Calculations on scandium ruthenium phosphide (Sc2RuP) in Amm2, orthorhombic with r2SCAN yield an elastic constant (C11) of 172 GPa, an elastic constant (C12) of 116 GPa, an elastic constant (C13) of 97.3 GPa, an elastic constant (C22) of 150 GPa, an elastic constant (C23) of 76.1 GPa and an elastic constant (C33) of 191 GPa.
With r2SCAN, we obtain for calcium actinium technetium oxide (CaAc2TcO6) in P2_1/c, monoclinic a magnetic moment of 0.00 μB per atom.
Calculations on BaAgCu2Cl6 in P-1 with r2SCAN+U+rVV10 yield a states at the Fermi level of 0.42 per eV per atom.
With r2SCAN, we obtain for Ni5Sn3 intermetallic in C2/c, monoclinic an electrons per atom (filled shells, Ni 3d) of 9.0, a band centre from the Fermi level (filled shells, Ni 3d) of -1.92 eV, an electrons per atom (filled shells, Sn 5s) of 1.4, a band centre from the Fermi level (filled shells, Sn 5s) of -8.29 eV, an electrons per atom (filled shells, Sn 5p) of 2.9 and a band centre from the Fermi level (filled shells, Sn 5p) of -4.08 eV.
Calculations on IrPt2Au intermetallic in R-3m, rhombohedral with r2SCAN yield a states at the Fermi level of 0.97 per eV per atom.
With r2SCAN, we obtain for francium protactinium fluoride (Fr2PaF6) in P-3m1, trigonal a volume of 22.3 Å³ per atom.
With r2SCAN, we obtain for TiNiRuGa intermetallic in F-43m, cubic a permittivity at 633 nm (ε1) of 12 and a permittivity at 633 nm (ε2) of 20.
With r2SCAN+rVV10, we obtain for CaIn3Bi4 intermetallic in C2/m, monoclinic a unscreened plasma energy of free electrons of 5.77 eV, a least unscreened plasma energy over polarisations of 4.21 eV, a lowest plasmon of 11.96 eV, a plasmonic quality −ε1/ε2 at 633 nm of 0.58, a sunlight absorbed by an opaque piece of 25 % and a daylight through a 10 nm film of 14 %.
Calculations on Zn3GaAl12 intermetallic in P4/mmm, tetragonal with r2SCAN yield a wavelength (dip in reflectance) of 720 nm and a reflectance (dip in reflectance) of 77 %.
Calculations on BiAlTeO6 in P-31c, trigonal with r2SCAN yield a nearest neighbours (Al–O) of 1.91 Å, a nearest neighbours (Te–O) of 1.93 Å and a nearest neighbours (Bi–O) of 2.39 Å.
Calculations on Sn3Se3S in Cmcm, orthorhombic with r2SCAN+rVV10 yield an interband ε2 (3 eV) of 15 and an interband ε2 (5 eV) of 7.6.
With GW (G0W0 from r2SCAN), we obtain for manganese chromium oxide (MnCr2O8) in P-3, trigonal a theoretical band gap of 2.78 eV.
Calculations on cesium calcium lead fluoride (Cs4CaPb3F12) in Im-3m, cubic with r2SCAN yield a field gradient's asymmetry (Pb) of 0.00.
Calculations on lithium beryllium boride (LiBeB14) in Imma, orthorhombic with r2SCAN yield a nearest neighbours (B–B) of 1.68 Å, a nearest neighbours (Be–B) of 1.96 Å and a nearest neighbours (Li–B) of 2.42 Å.
Calculations on Zr2Zn2Al in P4/mbm with r2SCAN yield a field gradient Vzz (Zr) of -8.79 ×10²¹ V/m², a field gradient's asymmetry (Zr) of 0.41, a quadrupole coupling size (Zr) of 37.4 MHz, a highest NQR line (Zr) of 10.9 MHz, a field gradient Vzz (Zn) of -4.70 ×10²¹ V/m² and a field gradient's asymmetry (Zn) of 0.78.
With r2SCAN+rVV10, we obtain for Cm2Se2S in Cmcm, orthorhombic an electrons per atom (filled shells, Cm 6d) of 1.9, an electrons per atom (filled shells, Cm 5f) of 7.1, a band centre from the valence band top (filled shells, Cm 5f) of -3.21 eV, an electrons per atom (filled shells, Se 4p) of 4.6, a band centre from the valence band top (filled shells, Se 4p) of -2.51 eV and an electrons per atom (filled shells, S 3p) of 4.6.